First-principles data

Gd5Mg3 [P4/mmm] / r²SCAN / net magnetization: 1.96 T / spin polarization P at the Fermi energy: 1 %
NaTlPuBr6 [P-31c] / r2SCAN+rVV10 / net magnetization: 0.15 T
Na3Cd3RuO8 [R-3m] / r²SCAN / net magnetization: 0.058 T / spin polarization P at the Fermi energy: 100 %
CuMn2Ti3(PO4)6 [P1] / r2SCAN+U / net magnetization: 0.24 T
V4GeSiN2 [P-6m2] / r²SCAN / net magnetization: 0.032 T / spin polarization P at the Fermi energy: 14 %
LiMg2MnO4 [I-4m2] / r2SCAN+U / net magnetization: 0.65 T / spin polarization P at the Fermi energy: 100 %
Co3O2F4 [C2/m] / r2SCAN+U / net magnetization: 0.12 T
Ti2NiAl3 [P63/mmc] / r²SCAN / net magnetization: 0.33 T / spin polarization P at the Fermi energy: -31 %
Li3PuTi2Se6 [C2/m] / r²SCAN / net magnetization: 0.33 T / spin polarization P at the Fermi energy: 100 %
Rb2MnNp2Te6 [C2/m] / r2SCAN+rVV10 / net magnetization: 0.30 T / spin polarization P at the Fermi energy: 100 %
RhPd2Cu [P4/mmm] / r²SCAN / net magnetization: 0.39 T / spin polarization P at the Fermi energy: -43 %
Co5CuGe3 [P63/mcm] / r²SCAN / net magnetization: 0.12 T / spin polarization P at the Fermi energy: 3 %
BaPuTiO6 [P-31c] / r²SCAN / net magnetization: 0.16 T
RbTcH2Br8 [C2/m] / r2SCAN+rVV10 / net magnetization: 0.070 T / spin polarization P at the Fermi energy: 72 %
Sc3Zr3RhTe2 [P-62m] / r²SCAN / net magnetization: 0.062 T / spin polarization P at the Fermi energy: 31 %
Sc6CuSe2 [P-62m] / r²SCAN / net magnetization: 0.040 T / spin polarization P at the Fermi energy: -7 %
Li4Ce3ZrSe8 [R-3m] / r²SCAN / net magnetization: 0.12 T / spin polarization P at the Fermi energy: 96 %
Yb2Fe3Si5 [P4/mnc] / r²SCAN / net magnetization: 0.054 T / spin polarization P at the Fermi energy: 3 %
Cd2Co3O8 [P-1] / r2SCAN+U / net magnetization: 0.083 T
Ti2MnCu [P4/mmm] / r²SCAN / net magnetization: 0.025 T / spin polarization P at the Fermi energy: -46 %
YbPt4Hg [F-43m] / r²SCAN / net magnetization: 0.042 T / spin polarization P at the Fermi energy: -63 %
NaCu2SnF8 [Cmmm] / r²SCAN / net magnetization: 0.073 T / spin polarization P at the Fermi energy: -100 %
VF3 [P21/c] / r2SCAN+U / net magnetization: 0.45 T
Sn2MoF8 [P-1] / r2SCAN+U+rVV10 / net magnetization: 0.14 T
CsLiPuO3 [P21/m] / r²SCAN / net magnetization: 0.43 T
NpPuI6 [C2/c] / r2SCAN+rVV10 / net magnetization: 0.29 T
C26H28CoF2N4O10 [P-1] / r2SCAN+rVV10 / net magnetization: 0.054 T
Tl2InPuCl6 [P21/c] / r2SCAN+U / net magnetization: 0.18 T
Ga2CrPuO8 [Cmmm] / r²SCAN / net magnetization: 0.36 T
LiAgRhCl6 [P-31c] / r²SCAN / net magnetization: 0.061 T / spin polarization P at the Fermi energy: -67 %
Na2NiPdF8 [Cmmm] / r2SCAN+U / net magnetization: 0.15 T
C8H18Cu3N12O6S2 [P-1] / r2SCAN+rVV10 / net magnetization: 0.066 T